First-principles data

## gaseous VCl3(NHMe)⁻, triplet, anion of: trichloro(methylamido)vanadium
ωB97M-V//ωB97X-D3(BJ) results
remark: the singlet is spin-contaminated, so the true gap is probably about twice this
singlet–triplet electronic energy gap (ES − ET): 0.52 eV

## gaseous Ti(NMe2)2, name: bis(dimethylamido)titanium
r2SCAN-D4//ωB97X-D3(BJ) results
remark: the singlet is spin-contaminated, so the true gap is probably about twice this
singlet–triplet electronic energy gap (ES − ET): 0.31 eV

## gaseous BN, name: boron mononitride
B2GP-PLYP-D3(BJ)//ωB97X-D3(BJ) results
remark: the singlet is spin-contaminated, so the true gap is probably about twice this
singlet–triplet electronic energy gap (ES − ET): 0.20 eV

## gaseous Ru(N2), name: (dinitrogen)ruthenium
r2SCAN-D4//ωB97X-D3(BJ) results
remark: the singlet is spin-contaminated, so the true gap is probably about twice this
singlet–triplet electronic energy gap (ES − ET): 0.38 eV

## gaseous RhBr, name: rhodium monobromide
r2SCAN-D4//ωB97X-D3(BJ) results
remark: the singlet is spin-contaminated, so the true gap is probably about twice this
singlet–triplet electronic energy gap (ES − ET): 0.38 eV

## gaseous Ru(OH)3⁺, triplet, cation of: trihydroxoruthenium
B2GP-PLYP-D3(BJ)//ωB97X-D3(BJ) results
remark: the singlet is spin-contaminated, so the true gap is probably about twice this
singlet–triplet electronic energy gap (ES − ET): 0.35 eV

## gaseous Ti(NH2)(NMe2)2⁻, triplet, anion of: amidobis(dimethylamido)titanium
ωB97M-V//ωB97X-D3(BJ) results
remark: the singlet is spin-contaminated, so the true gap may differ much; a ground state's spin is unsure; the ion is at best metastable
singlet–triplet electronic energy gap (ES − ET): 0.03 eV

## gaseous RhH, name: rhodium monohydride
B2GP-PLYP-D3(BJ)//ωB97X-D3(BJ) results
remark: the singlet is spin-contaminated, so the true gap may differ much
singlet–triplet electronic energy gap (ES − ET): 0.25 eV

## gaseous ZrH⁻, triplet, anion of: zirconium monohydride
PBE0-D3(BJ)//ωB97X-D3(BJ) results
remark: the singlet is spin-contaminated, so the true gap is probably about twice this
singlet–triplet electronic energy gap (ES − ET): 0.30 eV

## gaseous CoBr(CO)3, name: bromotricarbonylcobalt
ωB97M-V//ωB97X-D3(BJ) results
remark: a ground state's spin is unsure
singlet–triplet electronic energy gap (ES − ET): 0.53 eV

## gaseous Si(NHSiMe3)⁻, triplet, anion of: (trimethylsilylamido)silicon
PBE0-D3(BJ)//ωB97X-D3(BJ) results
remark: the singlet is spin-contaminated, so the true gap may differ much; a ground state's spin is unsure
singlet–triplet electronic energy gap (ES − ET): 0.12 eV

## gaseous NiO(OH)⁻, triplet, anion of: hydroxooxonickel
r2SCAN-D4//ωB97X-D3(BJ) results
remark: the singlet is spin-contaminated, so the true gap is probably about twice this
singlet–triplet electronic energy gap (ES − ET): 0.44 eV

## gaseous Ni(OAc)2, name: bis(acetato)nickel
PBE0-D3(BJ)//ωB97X-D3(BJ) results
remark: the singlet is spin-contaminated, so the true gap may differ much; a ground state's spin is unsure
singlet–triplet electronic energy gap (ES − ET): 0.04 eV

## gaseous TiH2F⁻, triplet, anion of: fluorodihydridotitanium
B2GP-PLYP-D3(BJ)//ωB97X-D3(BJ) results
remark: the singlet is spin-contaminated, so the true gap is probably about twice this
singlet–triplet electronic energy gap (ES − ET): 0.26 eV

## gaseous TiHF2⁻, triplet, anion of: difluorohydridotitanium
B2GP-PLYP-D3(BJ)//ωB97X-D3(BJ) results
remark: the singlet is spin-contaminated, so the true gap may differ much
singlet–triplet electronic energy gap (ES − ET): 0.21 eV

## gaseous W(O)Me⁺, triplet, cation of: methyloxotungsten
PBE0-D3(BJ)//ωB97X-D3(BJ) results
remark: the singlet is spin-contaminated, so the true gap is probably about twice this
singlet–triplet electronic energy gap (ES − ET): 0.36 eV

## gaseous WCl2Br2, name: dibromodichlorotungsten
B2GP-PLYP-D3(BJ)//ωB97X-D3(BJ) results
remark: the singlet is spin-contaminated, so the true gap is probably about twice this
singlet–triplet electronic energy gap (ES − ET): 0.32 eV

## gaseous MoOI2, name: diiodooxomolybdenum
ωB97M-V//ωB97X-D3(BJ) results
remark: the singlet is spin-contaminated, so the true gap is probably about twice this
singlet–triplet electronic energy gap (ES − ET): 0.29 eV

## gaseous ReO2⁻, triplet, anion of: rhenium dioxide
PBE0-D3(BJ)//ωB97X-D3(BJ) results
remark: the singlet is spin-contaminated, so the true gap is probably about twice this
singlet–triplet electronic energy gap (ES − ET): 0.27 eV

## gaseous Ni(OH)2, name: dihydroxonickel
PBE0-D3(BJ)//ωB97X-D3(BJ) results
remark: the singlet is spin-contaminated, so the true gap is probably about twice this
singlet–triplet electronic energy gap (ES − ET): 0.51 eV

## gaseous MoSF2, name: difluorosulfidomolybdenum
r2SCAN-D4//ωB97X-D3(BJ) results
remark: the singlet is spin-contaminated, so the true gap may differ much
singlet–triplet electronic energy gap (ES − ET): 0.18 eV

## gaseous Ir(PF3)⁺, triplet, cation of: (trifluorophosphine)iridium
B2GP-PLYP-D3(BJ)//ωB97X-D3(BJ) results
remark: the singlet is spin-contaminated, so the true gap is probably about twice this
singlet–triplet electronic energy gap (ES − ET): 0.25 eV

## gaseous ReBr4⁺, triplet, cation of: rhenium tetrabromide
PBE0-D3(BJ)//ωB97X-D3(BJ) results
remark: the singlet is spin-contaminated, so the true gap is probably about twice this
singlet–triplet electronic energy gap (ES − ET): 0.27 eV

## gaseous RhClBr⁻, triplet, anion of: bromochlororhodium
ωB97M-V//ωB97X-D3(BJ) results
remark: the singlet is spin-contaminated, so the true gap is probably about twice this
singlet–triplet electronic energy gap (ES − ET): 0.41 eV